monoclinic HfO2 (space group P21/c), vacancy of O, on the O site with 3 Hf neighbours at a mean 2.08 Å, net spin 0 μB at charge +2 and 1 μB at charge +1 by r2SCAN meta-GGA -> mass-weighted displacement ΔQ between charge states +2 and +1 3.62 amu^½ Å, largest atomic displacement between the +2 and +1 charge states 0.21 Å
Si-I, Se on a lattice site (Se_Si), M_tot = 1 μ_B at q = +1, M_tot = 0 μ_B at q = 0 by HSE06 hybrid DFT -> mass-weighted displacement ΔQ between charge states +1 and 0 0.34 amu^½ Å, largest atomic displacement between the +1 and 0 charge states 0.02 Å